First-principles data

| Compound | System | Theory | Shortest nonbonded distance from C of the adsorbed species to Ga of the substrate surface [angstrom] | Largest Δd(C-H) on adsorption [angstrom] |
|---|---|---|---|---|
| CH4 adsorbed on bare GaN(10-10) | coverage 1.01 per nm², intact | r2SCAN+rVV10 | 2.81 | 0.010 |